First-principles data

CaCo5Ge3 (Cmcm, orthorhombic)
functional: r2SCAN
⟨V_Bader⟩(Ca): 13.5 Å^3
⟨V_Bader⟩(Co): 13.1 Å^3
⟨V_Bader⟩(Ge): 17.8 Å^3

Tl3IF2 (P21/m)
functional: r2SCAN+rVV10
⟨V_Bader⟩(Tl): 29.2 Å^3
⟨V_Bader⟩(I): 46.2 Å^3
⟨V_Bader⟩(F): 14.6 Å^3

Ag2Au5Ga (Pbam)
functional: r2SCAN
Ag 4d electron count per atom (filled states): 9.9
occupied Ag 4d band center relative to the Fermi level: -4.67 eV
Au 5d electron count per atom (filled states): 9.7
occupied Au 5d band center relative to the Fermi level: -4.54 eV
Ga 4s electron count per atom (filled states): 1.4
occupied Ga 4s band center relative to the Fermi level: -6.82 eV

TiNi2Pd3 (Cmmm, orthorhombic)
functional: r2SCAN
spontaneous magnetization: 0.13 T
P(E_F): -35 %

NdPt4In (F-43m, cubic)
functional: r2SCAN
G-modulus: 53.5 GPa
Young's modulus: 145 GPa
Poisson ratio (ν): 0.36
density: 15.4 g/cm³
bulk modulus (K): 170 GPa
universal anisotropy index A^U: 0.29

MnTi3Se6 (R-3, rhombohedral)
functional: r2SCAN
d ln M/d ln V: 1.01
bulk modulus (K): 49.3 GPa

LiPd(IO3)4 (P-1, triclinic)
functional: r2SCAN+rVV10
shortest I–O distance: 1.80 Å
shortest Pd–O distance: 2.01 Å
shortest Li–O distance: 2.04 Å

UFe2Ni (P4/mmm, tetragonal)
functional: r2SCAN
zz component of the Fe electric-field-gradient tensor in its principal axis system: -2.37 ×10²¹ V/m²
Fe quadrupolar asymmetry parameter η_Q: 0.35
zz component of the Ni electric-field-gradient tensor in its principal axis system: -5.05 ×10²¹ V/m²
Ni quadrupolar asymmetry parameter η_Q: 0.00
size of the Ni NMR quadrupolar coupling C_Q: 19.8 MHz
highest nuclear quadrupole resonance frequency of nickel: 9.90 MHz

Zr4GaSb (P4/mcc)
functional: r2SCAN
Sb 5s electron count per atom (filled states): 1.5
occupied Sb 5s band center relative to the Fermi level: -10.50 eV
Sb 5p electron count per atom (filled states): 3.5
occupied Sb 5p band center relative to the Fermi level: -3.97 eV

La3Ti4O12 (Amm2, orthorhombic)
functional: r2SCAN+U
DOS(E_F): 0.17 per eV per atom

Y2Mg3Pd2 (C2/m, monoclinic)
functional: r2SCAN
ε_1 at 633 nm: -10
Im(ε) at 633 nm: 11

Rb3KZn2Sn2 (Pm, monoclinic)
functional: r2SCAN
conduction-band effective mass at 4° from [10−1]: 0.68 mₑ
b-axis electron effective mass: 0.75 mₑ
conduction-band effective mass at 6° from [101]: 1.5 mₑ

tungsten pentachloride (C2/m, monoclinic)
functional: r2SCAN+U+rVV10
valence band effective density of states N_v at 300 K: 7.5e+20 cm⁻³
separation of the two highest valence bands in the VBM spin channel: 0.00 eV
absolute energy difference between the majority- and minority-spin VBMs: 1.00 eV

Ba2Pd8As (Amm2, orthorhombic)
functional: r2SCAN
zz component of the Ba electric-field-gradient tensor in its principal axis system: -4.00 ×10²¹ V/m²
Ba quadrupolar asymmetry parameter η_Q: 0.55
size of the Ba NMR quadrupolar coupling C_Q: 22.8 MHz
highest nuclear quadrupole resonance frequency of barium: 12.0 MHz
zz component of the As electric-field-gradient tensor in its principal axis system: 2.98 ×10²¹ V/m²
As quadrupolar asymmetry parameter η_Q: 0.93

BaMnIrP2 (I-4m2, tetragonal)
functional: r2SCAN
calculated electronic band gap: 0.00 eV

Ti6NbSb (Amm2, orthorhombic)
functional: r2SCAN
DOS(E_F): 0.80 per eV per atom